Simulation summary

Tc₂TaTi (Fm3̄m) by r2SCAN -> formation energy -0.6 eV per atom
Tm₃S₄ (Cmmm) by r2SCAN -> product of λ and the phonons' mean square energy in r2SCAN 125 meV², logarithmic mean energy of the phonons that couple 17.0 meV
scandium orthoniobate (P2₁2₁2) by DD-RSH-CAM with spin-orbit coupling -> theoretical excess of the least direct gap over the band gap by DD-RSH-CAM 0.00 eV
Nb₄MgLi₂O₈ (P2/m) by r2SCAN -> magnetic moment 0.0 μB per atom
BaLaThCu3Sb4 (R3m) by r²SCAN+rVV10 -> magnetic moment 0.0 μB per atom
Cu₇Sr₂O₉ (P2/m) by HSE06 -> formation energy -1.2 eV per atom
GaScBiO₄(011̄5) slab (R3̄m) by r2SCAN -> work function 3.2 eV
HfGe₂O₆ (P4₂/mnm), temperature: 300, grain: 20 by Boltzmann equation in PET-MAD, on a structure that the potential relaxed and DFT didn't -> share of the lattice thermal conductivity that is tunnelling between modes at 300 K by the Boltzmann equation in a learned potential 4.06 %, share of the heat-carrying phonons' scattering that is by four-phonon collisions at 300 K by the Boltzmann equation in a learned potential 3.0 %, free path beyond which half of the heat is carried at 300 K by the Boltzmann equation in a learned potential 41.2 nm, lattice thermal conductivity along a at 300 K by the Boltzmann equation in a learned potential 12.10 W/(m K), lattice thermal conductivity along b at 300 K by the Boltzmann equation in a learned potential 12.10 W/(m K), lattice thermal conductivity along c at 300 K by the Boltzmann equation in a learned potential 14.97 W/(m K)
RaInO3 (Pm-3m) by r2SCAN -> largest atomic moment 0.33 μB, magnetisation 0.15 T, size of the spin polarisation at Fermi level 100 %, lead of parallel spins over the best other order 18 meV per magnetic atom
BiLuS₃ (Pnma) by r²SCANh -> static dielectric constant 34
cadmium difluoride (P4₂/mnm) by r2SCAN -> density 5.45 g/cm³, energy above competing phases 47 meV/atom, cohesive energy 3.36 eV/atom; vs observed: CdF2 (Fm-3m): density 6.33 g/cm³ (298 K), cohesive energy 3.322 eV per atom
α-copper(II) niobate by r²SCAN+U -> lowest optical vibration at Γ 57 cm⁻¹